## CO adsorbed on Rh(100)
detailed balance with unit sticking on r²SCAN+rVV10//rev-vdW-DF2 results
remark: the same calculation in rev-vdW-DF2 missed its lab check on binding energies
log10 of the desorption rate constant in s⁻¹ (200 °C): -8.4
log10 of the desorption rate constant in s⁻¹ (300 °C): -4.2
log10 of the desorption rate constant in s⁻¹ (400 °C): -1.3

## CH₃CCH* on Al-terminated NiAl(100)
detailed balance with unit sticking on optB88-vdW//rev-vdW-DF2 results
remark: the same calculation in rev-vdW-DF2 missed its lab check on binding energies
log10 of the desorption rate constant in s⁻¹ (200 °C): -13.3
log10 of the desorption rate constant in s⁻¹ (300 °C): -7.9
log10 of the desorption rate constant in s⁻¹ (400 °C): -4.2

## Cu(P(CH3)3)(acac) adsorbed on Al/Cu-terminated θ-CuAl2(101), acac: acetylacetonate
detailed balance with unit sticking on r²SCAN+rVV10//rev-vdW-DF2 results
remark: the same calculation in rev-vdW-DF2 missed its lab check on binding energies; some starts fell apart, so it may be short-lived
log10 of the desorption rate constant in s⁻¹ (200 °C): -12.9
log10 of the desorption rate constant in s⁻¹ (300 °C): -7.4
log10 of the desorption rate constant in s⁻¹ (400 °C): -3.6

## AlH(N(CH3)2)2 adsorbed on Al/Ru-terminated RuAl(110)
detailed balance with unit sticking on rev-vdW-DF2 results
remark: this method missed its lab check on binding energies
log10 of the desorption rate constant in s⁻¹ (200 °C): -17.6
log10 of the desorption rate constant in s⁻¹ (300 °C): -11.1
log10 of the desorption rate constant in s⁻¹ (400 °C): -6.6